Simulation summary

When a dilute Rh dopant in YTa2N4 [Cmcm] is calculated with DFT (r2SCAN), the ΔH_sol(Rh) is 1.99 eV, the enthalpy of solution of Rh at saturation is 2.20 eV and the Rh impurity relaxation volume Ω_rel is -0.6 Å3.

When boron at the phosphorus position in Cu3PSe2S2 [Pmn21] is calculated with the study of a defect (r2SCAN, against HSE06's band edges), the E_form (mid-gap Fermi level, growth conditions favoring the defect) is 0.17 eV.

When CaSiTeO6 [P312] is calculated with DFT (r2SCAN), the mean atomic volume is 12 A^3/atom.

We ran r2SCAN+rVV10 on Cu8Hg3RhSi4Te8Se8 [C2] and found that its density ρ is 6.37 g/cm³, its energy above the convex hull of competing phases is 93 meV per atom, its cohesive energy per atom is 3.38 eV atom⁻¹ and its density of states at the Fermi level is 0.13 per eV per atom.

When GeF3 [Fm-3m] is calculated with derived from HSE06, and from the study of self-trapping (r2SCAN, with the carrier's self-interaction removed), with any spin-orbit correction, the calculated conduction band minimum relative to the small hole polaron level, with any spin-orbit correction to Eg is 2.79 eV.

We ran r2SCAN+rVV10 on Cu2AlBS4 [I-4] and found that its magnetization M is 0.0 Bohr magnetons per atom.

We ran DFT (r2SCAN) on TcFe3Ga2 [Cmmm] and found that its modulus of elasticity in shear is 70 GPa and its modulus of elasticity in tension is 184 GPa.

We ran DFT (r2SCAN) on Gd2Ni7 [R-3m] and found that its formation energy is -0.3 eV atom⁻¹.

When AgCdGaTe3 [Cc] is calculated with G0W0 with spin-orbit coupling, the calculated bandgap energy is 1.1 eV.

We ran DFT (r2SCAN) on Hf4ZrN6 [Cmcm] and found that its formation energy is -1.9 eV atom⁻¹.

When Fe2Co3Si [P-3m1] is calculated with DFT (r2SCAN), the formation energy is -0.3 eV atom⁻¹.

We ran hybrid DFT (HSE06) on Nd2Ta2O7Cl2 [C2/m] (remark: 4f levels left out) and found that its calculated smallest direct gap is 4.69 eV and its calculated band gap including spin-orbit coupling is 4.62 eV.